Calculated properties

r2SCAN meta-GGA predicts that a (11-20) slab of hexagonal Ta2CN in P-6m2, No. 187 (8.9 Å thick layer) has a density of states within about 0.2 eV of the Fermi level of 0.456 states/eV per atom.